Calculated properties

compound & symmetry & method & remark & YAl$_3$N$_4$–YAl$_3$P$_4$ mixing energy (Cm endmembers as reference) [meV atom⁻¹] \\
\hline
YAl$_3$PN$_3$ & Cm, No. 8 & SCAN & doubtful: it includes the strain energy of another functional's geometry & -59.83 \\